DFT results

V_O with added N near the a-SiO2/a-InGaZnO4 interface (model 2), z = 6.6 Å into amorphous InGaZnO4, with z = 0 at interface 1
functional: HSE06
remark: one site in one model
net spin moment (charge state +4): 1 μB
length of the N atom's shortest bond, to O (charge state +4): 1.314 Å
intrinsic atomic orbital (IAO) charge of the N atom (charge state +4): 0.08 e
largest Hirshfeld spin of one atom, on N (charge state +4): 0.61 μB

a Si dangling bond (backed by one Ge, one O and one Si) with P in place of the Si near the interface of HfO2/SiO2 on Si0.75Ge0.25(001) strained to Si, 0.6 Å into the Si0.75Ge0.25 from interface 1, the upper (001) face of Si0.75Ge0.25 against SiO2
functional: HSE06
remark: one site in one model
net spin moment (charge state 0): 0.00 μB
length of the P atom's shortest bond, to O (charge state 0): 1.658 Å
intrinsic atomic orbital (IAO) charge of the P atom (charge state 0): 0.37 e

an adatom of Cl on free-standing monolayer 1T-HfSe2
functional: HSE06
remark: a carrier spreads over the cell; such sites, shapes and spins missed their lab check
net spin moment (charge 0): 1 μB
distance from the Cl atom to its nearest neighbour, Hf (charge 0): 2.42 Å
height of the Cl atom above the sheet's outer atomic plane (charge 0): 1.72 Å
Bader charge of the Cl atom (charge 0): -0.62 e

an O vacancy near the interface of amorphous Al2O3 on amorphous In3GaZn2O8, 0.4 Å into the amorphous Al2O3 from interface 2, at a site bonded to 2 Al + 2 Zn
functional: HSE06
remark: one site in one model
net spin moment (charge state +1): 1 μB
shortest distance across the vacancy, Al-Zn (charge state +1): 3.08 Å
largest Hirshfeld spin of one atom, on Al (charge state +1): 0.34 μB

a Ga vacancy near the interface of Al2O3 on GaN(0001), 4.2 Å into the GaN from interface 2, the N face, (000-1), of GaN against Al2O3, at a site bonded to 4 N
functional: HSE06
remark: one site in one model
net spin moment (charge state 0): 3 μB
shortest distance across the vacancy, N-N (charge state 0): 3.36 Å
largest Hirshfeld spin of one atom, on N (charge state 0): 0.72 μB

P on Se's site in free-standing monolayer GeSe (puckered)
functional: HSE06
remark: such sites, shapes and spins missed their lab check
net spin moment (charge -1): 0.0 μB
distance from the P atom to its nearest neighbour, Ge (charge -1): 2.38 Å
Bader charge of the P atom (charge -1): -0.89 e

O vacancy whose neighbors include 2 N in place of 2 O, near the interface of a-HfO2 on a-InGa3Zn2O8, z = 0.7 Å into amorphous InGa3Zn2O8, with z = 0 at interface 1
functional: HSE06
remark: one site in one model; the defect moves or rebonds away from this site
net spin moment (charge state +1): 1 μB
largest Hirshfeld spin of one atom, on N (charge state +1): 0.77 μB

Si_db + H (site back-bonded to three Si) near the interface of a HfO2 film on a Si(001) substrate, interface 1 (HfO2 on the upper Si(001) face), 0.6 Å into the Si
functional: HSE06
remark: one site in one model
net spin moment (charge state 0): 0.00 μB

Mo atom occupying the B lattice site of a freestanding h-BN single layer
functional: HSE06
remark: such sites, shapes and spins missed their lab check
net spin moment (charge +1): 2 μB
distance from the Mo atom to its nearest neighbour, N (charge +1): 1.86 Å
Bader charge of the Mo atom (charge +1): 1.79 e
net spin moment (charge 0): 3 μB
distance from the Mo atom to its nearest neighbour, N (charge 0): 1.94 Å
Bader charge of the Mo atom (charge 0): 1.49 e

O-vacancy defect near the interface of an amorphous HfO2 film on amorphous InGaZnO4, 3.1 Å from interface 1 in a-HfO2, coordinated by 3 Hf
functional: HSE06
remark: one site in one model
net spin moment (charge state +2): 0.00 μB
shortest distance across the vacancy, Hf-Hf (charge state +2): 3.77 Å

O-vacancy defect near the interface of an amorphous Al2O3 film on amorphous InGaZnO4, 0.6 Å from interface 1 in a-Al2O3, coordinated by 3 Al
functional: HSE06
remark: one site in one model
net spin moment (charge state +2): 0.00 μB
shortest distance across the vacancy, Al-Al (charge state +2): 4.13 Å

Si dangling bond (backed by three O) with added F near the interface of SiO2 on Si(110), z = 4.3 Å into amorphous SiO2, with z = 0 at interface 2
functional: HSE06
remark: one site in one model
net spin moment (charge state 0): 0.00 μB
length of the F atom's shortest bond, to Si (charge state 0): 1.569 Å
intrinsic atomic orbital (IAO) charge of the F atom (charge state 0): -0.54 e

C vacancy with 4 N in place of 4 Si beside it near the interface of SiO2 on the polar faces of 4H-SiC, at a depth of 3.8 Å in 4H-SiC, measured from interface 1 between its Si face (0001) and SiO2
functional: HSE06
remark: one site in one model
net spin moment (charge state +4): 0.00 μB

an O vacancy near the interface of amorphous ZrO2 on amorphous Al2O3, 1.7 Å into the amorphous ZrO2 from interface 2, at a site bonded to 1 Al + 2 Zr
functional: HSE06
remark: one site in one model; the carrier is trapped on other atoms nearby
net spin moment (charge state +1): 1 μB
shortest distance across the vacancy, Al-Zr (charge state +1): 3.41 Å
largest Hirshfeld spin of one atom, on Zr (charge state +1): 0.37 μB

missing In atom with H added, near the boundary of amorphous HfO2 on amorphous In3GaZn2O8, z = 3.2 Å into amorphous In3GaZn2O8, with z = 0 at interface 1
functional: HSE06
remark: one site in one model
net spin moment (charge state 0): 0.00 μB
length of the H atom's shortest bond, to O (charge state 0): 0.975 Å
intrinsic atomic orbital (IAO) charge of the H atom (charge state 0): 0.39 e

an O vacancy with added NH near the interface of amorphous HfO2 on amorphous In2O3, 0.6 Å into the amorphous In2O3 from interface 1
functional: HSE06
remark: one site in one model
net spin moment (charge state +2): 0.00 μB